Ga hopping along the Rh/TiN coincidence interface (Rh(111) ∥ TiN(111), Ti-terminated), matched at 16:13 surface cells, rotated by 13.9°, TiN strained by -0.4% and -0.4%
functional: RPBE
remark: the same calculation in r2SCAN missed its lab check; an idealized interface; metastable, as the host can rebuild around the defect
energy of the Ga–vacancy complex on Rh sites above the most stable Ga configuration there: 1.28 eV